Q: What does PBEsol+DMFT give for ZrCr2Pd9 (P4/mmm)?
A: The largest persistent d-electron local moment in the paramagnet is 4.135 μ_B and the largest instantaneous d-shell magnetic moment is 4.256 μ_B.

Q: What does PBEsol+DMFT give for orthorhombic Mg4NiRhPt2Sb4 (No. 23)?
A: The largest persistent d-electron local moment in the paramagnet is 0.131 μ_B, the largest instantaneous d-shell magnetic moment is 1.075 μ_B and the quasiparticle mass renormalization is 1.131.

Task: estimate the PBEsol+DMFT result for WNiP (P-62m) (-2.4% uniaxial strain along [0001]).
Answer: largest persistent d-electron local moment in the paramagnet 0.061 μ_B, largest instantaneous d-shell magnetic moment 0.987 μ_B and quasiparticle mass renormalization 1.080

Q: What does PBEsol+DMFT give for orthorhombic TiPtCoCu (No. 47)?
A: The largest persistent d-electron local moment in the paramagnet is 0.053 μ_B, the largest instantaneous d-shell magnetic moment is 1.591 μ_B and the quasiparticle mass renormalization is 1.204.

Q: What does PBEsol+DMFT give for rhombohedral Sc4RhCo2Hg (No. 166) (biaxially strained by -1.2% in the (0001) plane)?
A: The largest persistent d-electron local moment in the paramagnet is 0.357 μ_B, the largest instantaneous d-shell magnetic moment is 1.462 μ_B and the quasiparticle mass renormalization is 1.414.

Task: estimate the PBEsol+DMFT result for orthorhombic HfZr2Ru4Ge2Si2 (No. 71).
Answer: largest persistent d-electron local moment in the paramagnet 0.086 μ_B, largest instantaneous d-shell magnetic moment 1.474 μ_B and quasiparticle mass renormalization 1.107

Q: What does PBEsol+DMFT give for Ba6Ni5O15 (R32) (at 6 GPa)?
A: The largest persistent d-electron local moment in the paramagnet is 1.919 μ_B and the largest instantaneous d-shell magnetic moment is 1.948 μ_B.

Q: What does PBEsol+DMFT give for orthorhombic GaVSe4 (No. 30)?
A: The largest persistent d-electron local moment in the paramagnet is 0.735 μ_B, the largest instantaneous d-shell magnetic moment is 2.033 μ_B and the quasiparticle mass renormalization is 1.524.

Task: estimate the PBEsol+DMFT result for trigonal CrVMoN3 (No. 156).
Answer: largest persistent d-electron local moment in the paramagnet 1.707 μ_B and largest instantaneous d-shell magnetic moment 2.391 μ_B

Task: estimate the PBEsol+DMFT result for Sc2NiGa (P4/mmm).
Answer: largest persistent d-electron local moment in the paramagnet 0.097 μ_B, largest instantaneous d-shell magnetic moment 1.032 μ_B and quasiparticle mass renormalization 1.139

Task: estimate the PBEsol+DMFT result for Zr2Mn3In (R-3m) (at 5 GPa).
Answer: largest persistent d-electron local moment in the paramagnet 1.059 μ_B, largest instantaneous d-shell magnetic moment 2.301 μ_B and quasiparticle mass renormalization 2.064

Task: estimate the PBEsol+DMFT result for orthorhombic Nb2WTiO8 (No. 65).
Answer: largest persistent d-electron local moment in the paramagnet 0.136 μ_B, largest instantaneous d-shell magnetic moment 1.418 μ_B and quasiparticle mass renormalization 1.083

Q: What does PBEsol+DMFT give for cubic MgNi2Ga (No. 225) (with the lattice vectors of MgPd2Ga)?
A: The largest persistent d-electron local moment in the paramagnet is 0.121 μ_B, the largest instantaneous d-shell magnetic moment is 0.952 μ_B and the quasiparticle mass renormalization is 1.483.

Q: What does PBEsol+DMFT give for orthorhombic ordered TiI2.5Br0.5 (No. 38) (biaxially strained by +3% in the (001) plane)?
A: The largest persistent d-electron local moment in the paramagnet is 0.755 μ_B, the largest instantaneous d-shell magnetic moment is 1.552 μ_B and the quasiparticle mass renormalization is 1.957.

Q: What does PBEsol+DMFT give for MgMnZn2N (P4/mmm) (remark: not the ground state)?
A: The largest persistent d-electron local moment in the paramagnet is 2.805 μ_B and the largest instantaneous d-shell magnetic moment is 3.099 μ_B.

Task: estimate the PBEsol+DMFT result for Hg2RhAl3 (R-3m) (at 10 GPa).
Answer: largest persistent d-electron local moment in the paramagnet 0.007 μ_B, largest instantaneous d-shell magnetic moment 1.030 μ_B and quasiparticle mass renormalization 1.020

Q: What does PBEsol+DMFT give for tetragonal Ir12FeCo2 (No. 87)?
A: The largest persistent d-electron local moment in the paramagnet is 1.661 μ_B, the largest instantaneous d-shell magnetic moment is 2.348 μ_B and the quasiparticle mass renormalization is 1.607.

Q: What does PBEsol+DMFT give for Rh2O3(II)-type ferric oxide?
A: The largest persistent d-electron local moment in the paramagnet is 4.720 μ_B and the largest instantaneous d-shell magnetic moment is 4.745 μ_B.

Q: What does PBEsol+DMFT give for TiAg2Al4 (R-3m)?
A: The largest persistent d-electron local moment in the paramagnet is 0.291 μ_B, the largest instantaneous d-shell magnetic moment is 1.736 μ_B and the quasiparticle mass renormalization is 1.184.

Q: What does PBEsol+DMFT give for HfTiGe (P4/nmm) (+2% biaxial strain in the (110) plane)?
A: The largest persistent d-electron local moment in the paramagnet is 0.289 μ_B, the largest instantaneous d-shell magnetic moment is 1.658 μ_B and the quasiparticle mass renormalization is 1.230.

Q: What does PBEsol+DMFT give for rhombohedral Ti3CoS6 (No. 148)?
A: The largest persistent d-electron local moment in the paramagnet is 0.942 μ_B, the largest instantaneous d-shell magnetic moment is 1.602 μ_B and the quasiparticle mass renormalization is 2.247.

Q: What does PBEsol+DMFT give for trigonal ZrTiVN3 (No. 156) (biaxially strained by -1.5% in the (11-20) plane)?
A: The largest persistent d-electron local moment in the paramagnet is 1.368 μ_B, the largest instantaneous d-shell magnetic moment is 2.150 μ_B and the quasiparticle mass renormalization is 2.676.

Task: estimate the PBEsol+DMFT result for rhombohedral NiSbSn (No. 166) (biaxially strained by -1.5% in the (0001) plane).
Answer: largest persistent d-electron local moment in the paramagnet 0.052 μ_B, largest instantaneous d-shell magnetic moment 0.960 μ_B and quasiparticle mass renormalization 1.144

Task: estimate the PBEsol+DMFT result for monoclinic VTiNbS6 (No. 8) (uniaxial ε_[010] = -2.25%, ε_⊥ = 0).
Answer: largest persistent d-electron local moment in the paramagnet 0.691 μ_B, largest instantaneous d-shell magnetic moment 1.858 μ_B and quasiparticle mass renormalization 1.405

Q: What does PBEsol+DMFT give for tetragonal Ti4FeAl5 (No. 123)?
A: The largest persistent d-electron local moment in the paramagnet is 0.337 μ_B, the largest instantaneous d-shell magnetic moment is 1.669 μ_B and the quasiparticle mass renormalization is 1.342.

Task: estimate the PBEsol+DMFT result for tetragonal FePt2Ni (No. 123).
Answer: largest persistent d-electron local moment in the paramagnet 2.816 μ_B and largest instantaneous d-shell magnetic moment 2.980 μ_B

Task: estimate the PBEsol+DMFT result for tetragonal FeCu2Ga (No. 123) (with the lattice vectors of FeNi2Ga).
Answer: largest persistent d-electron local moment in the paramagnet 1.465 μ_B, largest instantaneous d-shell magnetic moment 2.101 μ_B and quasiparticle mass renormalization 4.052

Q: What does PBEsol+DMFT give for trigonal W2Mo2CrN5 (No. 156)?
A: The largest persistent d-electron local moment in the paramagnet is 1.826 μ_B, the largest instantaneous d-shell magnetic moment is 2.608 μ_B and the quasiparticle mass renormalization is 2.131.

Q: What does PBEsol+DMFT give for tetragonal CrHf2NbN4 (No. 119)?
A: The largest persistent d-electron local moment in the paramagnet is 2.997 μ_B and the largest instantaneous d-shell magnetic moment is 3.259 μ_B.

Q: What does PBEsol+DMFT give for orthorhombic VW3 (No. 71)?
A: The largest persistent d-electron local moment in the paramagnet is 0.079 μ_B, the largest instantaneous d-shell magnetic moment is 1.785 μ_B and the quasiparticle mass renormalization is 1.071.

Q: What does PBEsol+DMFT give for HfVO4 (C2/m)?
A: The largest persistent d-electron local moment in the paramagnet is 1.005 μ_B and the largest instantaneous d-shell magnetic moment is 1.564 μ_B.

Task: estimate the PBEsol+DMFT result for trigonal CaMgPd2Si2 (No. 164).
Answer: largest persistent d-electron local moment in the paramagnet 0.016 μ_B, largest instantaneous d-shell magnetic moment 0.673 μ_B and quasiparticle mass renormalization 1.005